an isolated pair of neutral La atoms, lowest electronic state found | scalar-relativistic r2SCAN | energy of the next electron configuration found above the lowest (1.6 Å apart): 0.78 eV | energy of the next electron configuration found above the lowest (1.8 Å apart): 0.42 eV | energy of the next electron configuration found above the lowest (2 Å apart): 0.12 eV | energy of the next electron configuration found above the lowest (2.2 Å apart): 0.10 eV | energy of the next electron configuration found above the lowest (2.4 Å apart): 0.21 eV | energy of the next electron configuration found above the lowest (2.6 Å apart): 0.10 eV
O_i in a-In-Ga-Zn-O (In:Ga:Zn = 4:2:3), average over sites | HSE06 (relaxed in HSE06) (remark: a learned potential made the glass; not checked against measurements, and a related check on crystals missed) | effective correlation energy U: -0.91 eV
O_i in amorphous InGaZnO4 with a low mass density of 5.53 g/cm³, at a site where it rests at charge 0 as a peroxide ion, with O bonded to Zn at 2.05 Å, Zn at 2.05 Å, Zn at 2.35 Å, and O bonded to Zn at 2.14 Å, In at 2.20 Å, In at 2.26 Å | HISS (remark: a learned potential made the glass; not checked against measurements, and a related check on crystals missed; one site in one model) | transition level below conduction band (0/-2): 1.36 eV | transition level above valence band (0/-2): 2.08 eV
reaction Si(CH3)(N(C(CH3)(NCH3))(CH3))* → Me-amd* + SiCH3* on Ir(111), Me-amd: N,N'-dimethylacetamidinate | optB88-vdW//rev-vdW-DF2 (remark: the same calculation in rev-vdW-DF2 missed its lab check) | activation barrier from the adsorbed reactant: 0.22 eV
first transition state in the aqueous cleavage of the Si-C bond of Si(CH2SiH3)2F-CH2SiH3 (a cluster model of SiC or SiCO) by acid hydrolysis with H3O⁺, 3 further explicit waters, etchant at 1 mol/L, direct path with no adduct; at this point: 2 H transfers | ωB97M-V/SMD//B3LYP-D4 | Si-C Wiberg bond order (bond to the leaving group): 0.59 | intrinsic atomic orbital charge on the central Si: 1.70 e | intrinsic atomic orbital charge on the leaving C: -1.09 e
a free-standing (111) film of 8 cation layers cut from monoclinic (P21/c) Hf0.5Zr0.5O2, Hf and Zr in alternate planes, with 4 H2O taken up on each face per 49 Å² cell | one-shot HSE06 on r2SCAN+rVV10 orbitals and geometries (remark: not checked against measurements; sensitive to the arrangement of H; the k-mesh can miss a band edge) | electron affinity (from the bulk band edge, face with the higher vacuum level): 1.72 eV | electron affinity (from the bulk band edge, face with the lower vacuum level): 1.59 eV
polar orthorhombic (Pca21) ZrO2 with Ti on 6.25% of the cation sites, (111) film at +1% biaxial strain, one quasi-random Zr30Ti2O64 cell, single domain, axis 1 the long one and 3 along the polarization as counted from fluorite | GGA-PBEsol (remark: not checked against measurements) | elastic constant C44: 75 GPa | elastic constant C55: 62 GPa | elastic constant C66: 105 GPa
layered hexagonal (held flat) GaN with Ca on 12.5% of the cation sites and Zr on 12.5% of the cation sites, stress-free, one quasi-random Ga36Ca6Zr6N48 cell | r2SCAN+rVV10 | effective coordination number of Ga: 3.7 | mean bond length of Ga: 1.974 Å | effective coordination number of Zr: 4.5 | mean bond length of Zr: 2.114 Å | effective coordination number of Ca: 4.7 | mean bond length of Ca: 2.283 Å
cleavage of hydrogen from surface-bound AlH2I, with AlHI and H both staying adsorbed, on Al3Ta(110) terminated by aluminum | harmonic transition-state theory on optB88-vdW//rev-vdW-DF2 (remark: the same calculation in rev-vdW-DF2 missed its lab check on barriers) | log10 of the forward rate constant in s⁻¹ (200 °C): 6.0 | log10 of the forward rate constant in s⁻¹ (300 °C): 7.4 | log10 of the forward rate constant in s⁻¹ (400 °C): 8.4 | log10 of the reaction probability per collision from the gas (300 °C): 0.0
La_Zr–V_O pair at the 180° domain wall lying in the (100) plane of the polar o-phase (Pca2₁) of ZrO2, with the tetragonal pattern reversed and the polar layers in register, charge +1, defect at (0, 0, 0) and (0.25, -0.25, -0.25) of the non-polar parent's cell, 3-fold O site, one defect per 51 Å² of wall, wall moving with oxygen crossing the cation plane | r2SCAN on r2SCAN+rVV10 geometries (remark: not checked against measurements; the wall slides freely from some places; uncorrected for its images' field, which can attract the wall) | highest overall climb for the wall to pass the defect (easier direction): 0.995 eV | highest overall climb for the wall to pass the defect (harder direction): 1.232 eV
cubic GaP (F-43m, No. 216), intrinsic-type stacking fault on the (111) plane, 3% tensile strain normal to the plane, including the work done against the constant normal stress | LDA on r2SCAN geometries | step in an electron's potential energy across the fault (going towards the cation face): -0.013 eV
CH2CH* ⟶ C2H2* + H* at the Ni-terminated (100) facet of δ-phase Ni2Si (lattice constants b < a < c) | RPBE//rev-vdW-DF2 (remark: not checked against measurements) | reaction energy (each species adsorbed separately): 0.47 eV
amorphous Al2O3 film surface with an areal OH density of 7.2/nm², reaction Mo(cht)(CO)3 → Mo(cht)(CO)2* + CO (Mo(cht)(CO)3 = tricarbonyl(cycloheptatriene)molybdenum) at a full inhibitor layer of acetylacetone (enol) (bound by Hacac + OH* → C5H7O2* + H2O; 3.6 per nm²), slab cell with a surface area of 1.11 nm² | r2SCAN+rVV10 (remark: not checked against measurements; a surface atom is drawn up, over an unknown barrier; an unconfirmed saddle; one patch of a glass that a learned potential made; the slab has a lower form) | transition-state energy (relative to the separated reactants): 2.02 eV | activation barrier (from the adsorbed state): 2.71 eV | shift of the transition-state energy by the inhibitor (inhibited less uninhibited surface, each at its best site): 1.83 eV
sinoite (Si2N2O), complex of an oxygen vacancy and nitrogen on the oxygen site, charge +2, spin 1/2, about Cs symmetry, nucleus: Si with 1 O at 1.61 Å and 3 N at 1.70 to 1.75 Å, 4.18 Å from the atom with the most spin, mean of 2 alike | HSE | net spin on the atom (in its Voronoi cell): 0.003 electrons | net p spin on the atom (in its PAW sphere): 0.001 electrons | net d spin on the atom (in its PAW sphere): 0.001 electrons
gas-phase ion-pair formation e⁻ + CoCl2(tmeda) → CoCl2⁻ + tmeda⁺ + e⁻, tmeda: tetramethylethylenediamine | PBE0-D3(BJ)//ωB97X-D3(BJ) (remark: not checked against measurements) | thermochemical threshold energy at 0 K: 6.62 eV
amorphous HfO2 film surface with an areal OH density of 6.7/nm², tricarbonyl(trimethylenemethane)ruthenium adsorbed on a full inhibitor layer of (dimethylamino)trimethylsilane (bound by SiMe3(NMe2) + H* → SiC3H9* + C2H7N; 2.5 per nm²), slab cell with a surface area of 1.19 nm² | transition-state theory on ωB97M-V//r2SCAN+rVV10 (remark: not checked against measurements; one patch of a glass that a learned potential made; with estimated vibrations) | Arrhenius activation energy of molecular desorption (250 °C): 0.70 eV | log10 of the rate constant of molecular desorption in s⁻¹ (150 °C): 9.2 | log10 of the rate constant of molecular desorption in s⁻¹ (250 °C): 10.8 | log10 of the rate constant of molecular desorption in s⁻¹ (350 °C): 11.9
a-In–Ga–Zn–O with cation ratio In:Ga:Zn = 10:1:1, In atom (neighbours O at 2.10, 2.11, 2.13, 2.15 and 2.22 Å; nearest metal In at 3.18 Å; 2.35 Å from the defect) at an O vacancy (charge +1; the missing O was bonded to 4 In; nearest metals In at 2.2 Å, In at 2.2 Å, In at 2.3 Å, In at 2.3 Å and In at 3.4 Å) | r²SCAN (remark: not checked against measurements; a learned potential made the glass; it may ionize in a larger cell; this method's Ga and In couplings were 30 to 70% too small in two measured radicals; the isotropic part lacks core polarization; this form is never the stable one in HSE06) | isotropic ¹¹⁵In hyperfine coupling: 256 MHz | principal ¹¹⁵In hyperfine value (smallest in size): 247 MHz | principal ¹¹⁵In hyperfine value (middle in size): 247 MHz | principal ¹¹⁵In hyperfine value (largest in size): 274 MHz
Mn-doped Σ3 (111)[1-10] coherent twin grain boundary of fcc Rh, substituted for Rh, areal solute concentration 1.33 atoms/nm² | PBEsol + Landauer transport (remark: the same calculation in r2SCAN missed its lab check on pure metals' clean boundaries; what a magnetic solute adds depends strongly on the functional; may not be converged) | specific resistance added to the clean boundary's: 0.0413 fΩ m² | specific resistance: 0.119 fΩ m² | mean electron reflection probability: 20.8 % | Landauer conductance per area: 1.742 ×10¹⁵ S/m²
V_O in a monoclinic-HfO2(001) stack between Ti3AlC(001) electrodes, site in the monoclinic-phase HfO2 film with 3 Hf bonds, 4.9 Å from the electrode's outermost plane at interface 2, 7.5×10¹³ cm⁻² | LAK (remark: one site in one model) | number of Bader electrons that the electrode gains from the defect: 0.02
gas-phase dissociative ionization e⁻ + BMe3(OH2) → BMe3 + H2O⁺ + 2 e⁻ | PBE0-D3(BJ)//ωB97X-D3(BJ) (remark: not checked against measurements) | thermochemical threshold energy at 0 K: 12.45 eV
bare Mo(110), bis(ethylcyclopentadienyl)ruthenium adsorbed on a full inhibitor layer of acetylacetone (enol) (bound by Hacac → C5H7O2* + ½ H2; 3.3 per nm²), 1.54 nm² cell | transition-state theory on rev-vdW-DF2//r2SCAN+rVV10 (remark: not checked against measurements; with estimated vibrations) | log10 of the rate constant of molecular desorption in s⁻¹ (150 °C): 12.7
gas-phase ion-pair formation e⁻ + NsBu2 → CH3CHNCH(CH3)CH2CH3⁺ + C2H5⁻ + e⁻, parent molecule: di-sec-butylaminyl radical | PBE0-D3(BJ)//ωB97X-D3(BJ) (remark: not checked against measurements) | thermochemical threshold energy at 0 K: 9.42 eV
cubic AlP (F-43m, No. 216), perfect dislocation of 60° character, Burgers vector 1/2⟨110⟩, line along ⟨110⟩, glide plane (111), core structure: glide set, with a 5/7 ring and a single period, dipole array with cores 19 Å apart | r²SCAN (remark: the same calculation in HSE06 missed its lab check) | highest filled level above the bulk valence band (over both cores, with a bulk gap of 1.92 eV): 0.66 eV | lowest empty level above the bulk valence band (over both cores, with a bulk gap of 1.92 eV): 1.48 eV
GaEt3 adsorbed on Si0.5Ge0.5(100)-(2×1), with one Cl on each dimer atom, intact molecule, surface coverage 0.82 nm^-2 | RPBE-D3//r2SCAN+rVV10 (remark: not checked against measurements; one random arrangement of the alloy; at best metastable, as a reacted form is lower in r2SCAN+rVV10) | adsorption energy (negative if bound): -0.46 eV
rhombohedral Li5Tl2 (R-3m, No. 166), r²SCAN geometry | LAK | mean Fermi velocity: 9.19 ×10⁵ m/s
transition state of the gas-phase abstraction Ir(EtCp)(chd) + CH3 → Ir(cyclo[C(CHCH3)CHCHCHCH])(chd) + CH4, doublet path; chd: 1,3-cyclohexadiene | ωB97X-D3(BJ) | C-H distance (breaking bond): 1.29 Å | C-H Mayer bond order (breaking bond): 0.55 | C-H distance (forming bond): 1.41 Å | C-H Mayer bond order (forming bond): 0.49
tetragonal MoSi2 (I4/mmm, No. 139), Ag impurity, rich conditions defined by equilibrium with the elemental solids or by vacancy formation energies falling to zero, other intermetallic or compound phases disregarded | r²SCAN (remark: this method missed its lab check; may not be converged with the cell's size; this route is in doubt) | equilibrium activation energy of diffusion by Mo vacancies, from its most stable site (Mo-rich): 12.29 eV | equilibrium activation energy of diffusion by Si vacancies, from its most stable site (Mo-rich): 2.80 eV | equilibrium activation energy of diffusion by Mo vacancies, from its most stable site (Si-rich): 8.76 eV | equilibrium activation energy of diffusion by Si vacancies, from its most stable site (Si-rich): 3.50 eV
amorphous Ga-Zn-O with Ga:Zn = 1:1, O atom (bonded to 1 Ga and 2 Zn; 2.49 Å from the defect) at an O vacancy holding one H (charge -1; as H on metal; the missing O was bonded to 2 Ga and 1 Zn; nearest metals Ga at 1.9 Å, Zn at 1.9 Å, Ga at 2.4 Å, Zn at 3.2 Å and Ga at 3.3 Å) | r²SCAN (remark: not checked against measurements; a learned potential made the glass; metals trap two of the electrons, and in HSE06 such forms are almost never as stable as charge +1; without the cell's charged background, about 0.2 eV higher per unit of positive charge; with the core hole its sign may differ) | initial-state O 1s binding-energy shift (relative to its element's mean in the defect-free film): -0.85 eV | initial-state O 1s binding-energy shift (relative to the same atom without the defect): -0.07 eV
amorphous In-Ga-O with In:Ga = 3:1, O atom (bonded to 2 In and 2 Ga; 3.64 Å from the defect) at interstitial H (charge -1; as H on metal; nearest metals In at 1.8 Å, In at 2.0 Å, Ga at 2.8 Å, In at 3.0 Å and Ga at 3.1 Å) | LAK on r2SCAN geometries (remark: such values missed their lab check; a learned potential made the glass; usually not the lowest form at this charge) | quadrupole coupling C_Q of ¹⁷O: -1.74 MHz
a-SiO2 with 4.1 surface OH sites per nm², etch step (*O)2Si(OH)2 + H2O(g) + H2O(g) → (*O)Si(OH)3 + *OH + H2O(g) (H2O breaking the Si-O back bond, with a second H2O as the proton's relay; once the site has reacted with 1 H2O), surface Si with pre-reaction bonds to O of 1.62, 1.63, 1.63 and 1.64 Å, of which the 1.63 Å one breaks, lateral cell area 1.45 nm² | r2SCAN+rVV10 (remark: one patch of a glass that a learned potential made; one site of one small amorphous model; the surface is metastable, as it has a lower form) | theoretical gap of the thin slab with its surface states (before the step): 5.99 eV | theoretical gap of the thin slab with its surface states (at the transition state): 5.62 eV | theoretical gap of the thin slab with its surface states (after the step, with any gaseous product gone): 6.12 eV
TiN(111) terminated by a full O overlayer where the next N plane would sit, with one H per three O, reaction O-H* + HfCp(NMe2)3 → O-Hf(C5H5)(NMe2)2* + HNMe2 (with further changes of bonds; HfCp(NMe2)3 = (cyclopentadienyl)tris(dimethylamido)hafnium), slab cell with a surface area of 0.93 nm² | r2SCAN+rVV10 (remark: not checked against measurements; other bonds change too; the gaseous product is hardly bound there) | reaction energy (from the separated reactants to the adsorbed products): -2.15 eV
amorphous In-Ga-Zn oxide (In:Ga:Zn = 1:3:2), O atom (bonded to 1 Ga and 2 Zn at 1.87 to 1.91 Å), defect-free, quenched sample 5 | r²SCAN (remark: such values missed their lab check; a learned potential made the glass) | quadrupole coupling C_Q of ¹⁷O: 4.84 MHz | field-gradient asymmetry η: 0.23